{"compound": "amorphous GaZnO_x (Ga/Zn = 1/1)", "system": "O atom (bonded to 1 Ga and 3 Zn; 3.70 Å from the defect) at interstitial H (charge +1; as a hydroxyl; nearest metals Ga at 2.3 Å, Zn at 2.4 Å, Zn at 2.5 Å, Ga at 2.7 Å and Ga at 2.8 Å)", "method": "DFT (r2SCAN)", "remark": "not checked against measurements; a learned potential made the glass; without the cell's charged background, about 0.2 eV higher per unit of positive charge; with the core hole its sign may differ", "O 1s BE shift (initial state only) vs. mean O BE of the defect-free film [eV]": 0.87, "ΔE_B(O 1s, initial state) with respect to the same site in the defect-free cell [eV]": 0.35}